Task: estimate the r²SCAN+rVV10 result for GeSb3S6 in #36.
Answer: volume 23.7 Å³/atom